Simulation summary

baddeleyite-type hafnium dioxide, Vac_O–Mg_Hf pair, in its lowest form at each charge by DD-r²SCAN (remark: not checked against measurements) => ΔV_rel (q = -2, EF = EV) 1.4 Å3, relaxation volume at charge -2, Fermi level at the bottom of the conduction band -1.1 Å3, biaxial strain coefficient of the formation energy ((001) plane, tensile strain positive) in charge state -2, Fermi energy at the valence-band maximum -54 meV/%, ∂E_form/∂ε for [100] uniaxial loading with free lateral relaxation, tensile strain positive, charge -2, Fermi energy at the VBM -93 meV/%
adsorbate-free (111) surface of CoSi2 with Si/Co/Si as its top three atomic layers, surface Si atom (bonded to 3 Co and 3 Si, and to Se of the adsorbate; level with the adsorbate-free surface's top heavy atom) beside reacted H2Se (split into HSe (on Co and Si) and H (on Co)), coverage 0.91 per nm² by r²SCAN+rVV10 (remark: other products may be lower) => minimum Si–Co bond length 2.22 Å, longest Si–Co bond length 2.32 Å, d_min(Si–Si) 2.56 Å, largest bond length d(Si–Si) 2.62 Å, bond length between surface Si and adsorbate Se 2.36 Å